r2SCAN run on amorphous form of InGaZnO₄, Ga atom (bonded to 4 O; 3.75 Å from the defect) at an O vacancy (charge +2; the missing O was bonded to 2 In, 1 Ga and 1 Zn; nearest metals Zn at 2.5 Å, In at 2.5 Å, Ga at 2.7 Å, In at 2.8 Å and Zn at 3.1 Å) (remark: such values missed their lab check; a learned potential made the glass) finished: ⁷¹Ga quadrupolar coupling constant C_Q = -19.2 MHz, asymmetry parameter η of the electric field gradient tensor = 0.38